First-principles data

According to r²SCAN+D4, BeZnTe2 (Pmn21, orthorhombic) (remark: doubtful: it includes the strain energy of another functional's geometry) has a relative total energy (P-4m2 phase taken as zero) of -4.91 meV/atom.
According to r²SCAN+rVV10, Mn2Nb5 (R-3m, rhombohedral) has an average volume per atom of 15.7 Å^3/atom.
According to PET-OMat-S (machine-learned potential), Y3Sb2Te (P-3m1, trigonal) has a frequency of the lowest Γ-point optical mode (negative values denote imaginary frequencies) of 75.28 cm-1.
According to r²SCAN+rVV10, ZrVSe2Te2 (P2/m) has a frequency of the lowest Γ-point optical mode (negative values denote imaginary frequencies) of 81.26 cm-1.
According to PBEsol, CsLaS2 (R3m, rhombohedral) has a Γ-point frequency of the computational cell's topmost phonon branch of 239.2 cm-1.
At the HSE06 level, full-Heusler TiFe2Sn (+1.8% [001]/[110] shear strain) shows a mean nearest-neighbour distance of 2.559 Å, a min. Fe–1NN distance of 2.556 Å and a longest Fe–neighbour distance in the first coordination sphere of 2.610 Å.
At the r2SCAN level, SrPb2Bi (P4/mmm, tetragonal) (+0.8% isotropic strain within the (110) plane) shows an average volume per atom of 32.2 Å^3/atom.
At the GAM level, In4AlAs2NSb2 (Cm, monoclinic) (remark: doubtful: it includes the strain energy of another functional's geometry) shows a heat of formation of 0.25 eV atom⁻¹.